Calculated properties

RPBE gives the MoReS$_2$Te$_2$ (110) surface (space group Imm2) (slab thickness = 15.0 Å) a theoretical band gap of 0.0 eV.
HSE06 gives an isolated sheet of boron monophosphide (BP) (space group P6$_3$/mmc) (5 ML) a theoretical band gap of 0.4 eV. When bulk BP (zinc blende, F-43m) is measured, the band gap is 2.0 eV.
PBEsol gives a neutral Sc vacancy ($\mathrm{V_{Sc}}$) (site 3 of 3) in Sc$_3$InGaN$_5$ (space group Cm) (30 atoms per supercell, pure elements as reference) a formation energy of 9.2 eV.
LAK predicts that the zincblende gallium(III) arsenide (110) surface (space group F-43m) (slab thickness = 10.1 Å) has an ionization potential of 5.2 eV. Experiment gives it an ionisation energy of 5.4 eV (single crystal, (110) face, cleaved surface, photoelectric yield spectra).
PBE gives LiMgH3 (space group R3c) a lattice constant a of 4.957 Å, a lattice constant c of 13.32 Å, a density of 1.204 g/cm³, a mean distance to the nearest neighbour of 1.925 Å and a shortest distance between two atoms of 1.922 Å.
GFN1-xTB (tight binding) predicts that Bi substituting for Ge (site 2 of 7) in Ge7C (space group P3m1) (3.57% Bi) has a density of states within about 0.4 eV of the Fermi level of 0.159 states/eV per atom.
HSE03 gives CeHf$_3$O$_8$ (space group Pm-3m) a theoretical band gap of 3.5 eV.
rev-vdW-DF2 predicts that WMo$_3$Te$_2$S$_6$ (space group Pm) has a mean distance from Te to its 3 nearest neighbours of 2.723 Å and a mean distance from S to its 3 nearest neighbours of 2.418 Å.
LDA gives MgHgCd$_2$Te$_4$ (space group I-4) a theoretical band gap of 0.8 eV.
r2SCAN predicts that a neutral Mo vacancy ($\mathrm{V_{Mo}}$) in WMoGe$_2$Si$_2$ (space group C2/m) (calculated in a cell of 36 atoms) has a density of states within about 0.4 eV of the Fermi level of 0.151 states/eV per atom.
PBEsol predicts that a neutral Se-on-S antisite (site 2 of 4) in a sheet of Hf3S4Se2 (27-atom cell) (remark: doubtful) has an ionization potential of 5.8 eV.
AM05 predicts that the B32 sodium thallide (001) surface (slab thickness = 9.3 Å) has a work function of 2.4 eV.
PBE+D3(BJ) gives CdHg3I8 (space group P-42m) (remark: doubtful) a theoretical widest gap near the Fermi level of 1.201 eV and a theoretical gap between filled and empty levels of 1.201 eV.
PBE predicts that diamond (carbon) has a lattice constant a of 3.571 Å, a density of 3.505 g/cm³, a mean distance to the nearest neighbour of 1.546 Å and a mean distance from C to its 4 nearest neighbours of 1.546 Å. In experiments on it, a = 3.567 Å (diamond, 300 K) and the density is 3.5 g/cm³ (diamond, 300 K).
PBE predicts that a (10-10)-oriented surface of hafnium mononitride (HfN) (space group P6$_3$/mmc) (slab thickness = 5.4 Å) (remark: doubtful: it includes the strain energy of another functional's geometry) has a surface energy of 2.1 J/m².
RPBE gives PbGeC$_2$ (space group P3m1) a theoretical gap between filled and empty levels of 0.152 eV.
PBEsol gives a Se dopant on an As site ($\mathrm{Se_{As}}$) (site 3 of 3) in InGaPAs (space group Cm) (with 16.7% selenium) a theoretical widest gap near the Fermi level of 0.246 eV and a theoretical gap between filled and empty levels of 0.000 eV.
PBE+D3 predicts that a neutral H vacancy ($\mathrm{V_{H}}$) in H$_2$CdO$_2$ (space group P-3m1) (30 atoms per supercell, pure elements as reference) (remark: doubtful: it includes the strain energy of another functional's geometry) has a formation energy of 2.9 eV.
rSCAN gives the TiSnS$_4$ (110) surface (space group Imma) (slab thickness = 10.2 Å) an ionization potential of 6.6 eV.
MACE-MPA-0+D3(BJ) (machine-learned potential) predicts that a neutral O vacancy ($\mathrm{V_{O}}$) (site 2 of 6) in InGaO$_3$ (space group Cm) (30 atoms per supercell, pure elements as reference) has a formation energy of 3.0 eV.
SCAN predicts that a neutral Sb-on-P antisite ($\mathrm{Sb_{P}}$) in ordered InP$_{0.5}$Sb$_{0.5}$ (space group R3m) (28 atoms per supercell, pure elements as reference) (remark: doubtful: it includes the strain energy of another functional's geometry) has a formation energy of 0.1 eV.
PBE predicts that a neutral S vacancy ($\mathrm{V_{S}}$) (next to 1 Ti and 2 Zr) in ordered Zr$_{0.5}$Ti$_{0.5}$S$_2$ (space group P2$_1$/m) (24 atoms per supercell, pure elements as reference) (remark: doubtful: it includes the strain energy of another functional's geometry) has a formation energy of 1.9 eV.
r2SCAN gives the (001) surface of Si2C (space group Fd-3m) (10.1 Å film) a work function of 4.4 eV.
PBE predicts that the SnSi$_2$Ge$_3$ (010) surface (space group Cm) (slab thickness 4.0 Å, H-passivated) has an ionization potential of 4.7 eV.